crystal & system & theory & remark & result \\
\hline
otherwise H-passivated Si(110) surface & reaction SnH4(g) → SnH3* + H* (dissociative adsorption) at two bonded surface atoms (bare Si and bare Si), 1.25 nm² cell & transition-state theory on r²SCAN+rVV10 & this method missed its lab check on barriers & log10 of the reaction rate per free site in s⁻¹ from the gas at 1 Torr and 800 °C 4.3; log10 of the reaction rate per free site in s⁻¹ from the gas at 1 Torr and 1000 °C 4.0; log10 of the rate constant in s⁻¹ from the adsorbed state at 400 °C 11.5; log10 of the rate constant in s⁻¹ from the adsorbed state at 600 °C 11.7; log10 of the rate constant in s⁻¹ from the adsorbed state at 800 °C 11.8; log10 of the rate constant in s⁻¹ from the adsorbed state at 1000 °C 11.8 \\
otherwise bare Ge(001)-2×1 surface with a full top layer of Si atoms & reaction Si2H6(g) → Si2H5* + H* (dissociative adsorption) at the two atoms of one dimer (bare Si and bare Si), 2.56 nm² cell & transition-state theory on r²SCAN+rVV10 & this method missed its lab check on barriers & log10 of the reaction rate per free site in s⁻¹ from the gas at 1 Torr and 300 °C 4.4; log10 of the reaction rate per free site in s⁻¹ from the gas at 1 Torr and 400 °C 3.9; log10 of the reaction rate per free site in s⁻¹ from the gas at 1 Torr and 500 °C 3.6; log10 of the rate constant in s⁻¹ from the adsorbed state at 300 °C 10.3; log10 of the rate constant in s⁻¹ from the adsorbed state at 400 °C 10.5; log10 of the rate constant in s⁻¹ from the adsorbed state at 500 °C 10.6 \\
clean Ge(100)-p(2×2) with buckled dimers & etch step CCl4(g) → CCl3 (on 1 Ge) + Cl (on 1 Ge) (CCl4 breaking its C-Cl bond), 1.28 nm² cell & transition-state theory on HSE06-D3(BJ)//r²SCAN+rVV10 & not checked against measurements & log10 of the reaction rate per free site (s⁻¹) from the gas at 1 Torr and 25 °C 3.8; log10 of the reaction rate per free site (s⁻¹) from the gas at 1 Torr and 250 °C 3.2; log10 of the reaction rate per free site (s⁻¹) from the gas at 1 Torr and 600 °C 3.1; log10 of the rate constant (s⁻¹) from the adsorbed state at 25 °C 5.8; log10 of the rate constant (s⁻¹) from the adsorbed state at 250 °C 8.9; log10 of the rate constant (s⁻¹) from the adsorbed state at 600 °C 10.5 \\
amorphous SiO$_2$ with an areal OH density of 4.1 groups/nm² & reaction O-Si(OEt)3* + H2O → O-Si(OH)(OEt)2* + EtOH (co-reactant's ligand exchange; following O-H* + Si(OEt)4 → O-Si(OEt)3* + EtOH; the grafted Si is bonded to one O of the surface), 1.45 nm² cell & transition-state theory on r²SCAN+rVV10 & this method missed its lab check on barriers; a higher saddle may lie on the way; a lower path may exist; one patch of a glass that a learned potential made & log10 of the reaction rate per free site in s⁻¹ from the gas at 1 Torr and 100 °C -5.8; log10 of the reaction rate per free site in s⁻¹ from the gas at 1 Torr and 200 °C -4.3; log10 of the reaction rate per free site in s⁻¹ from the gas at 1 Torr and 300 °C -3.4; log10 of the reaction rate per free site in s⁻¹ from the gas at 1 Torr and 400 °C -2.7; log10 of the rate constant in s⁻¹ from the adsorbed state at 100 °C -1.8; log10 of the rate constant in s⁻¹ from the adsorbed state at 200 °C 0.9 \\
β-Si$_3$N$_4$(0001) terminated with 6.0 NH$_2$/nm² and 6.0 NH/nm² & etch step (*N)2(*NH)SiF + MeOH(g) → (*N)2SiF(OCH3)···*NH2 (MeOH adding across the Si-N back bond (to *NH)), 1.50 nm² cell & transition-state theory on RPBE//r²SCAN+rVV10 & r2SCAN+rVV10 missed its lab check on barriers & log10 of the reaction rate per free site (s⁻¹) from the gas at 1 Torr and 25 °C -35.0; log10 of the reaction rate per free site (s⁻¹) from the gas at 1 Torr and 250 °C -19.5; log10 of the reaction rate per free site (s⁻¹) from the gas at 1 Torr and 600 °C -11.1 \\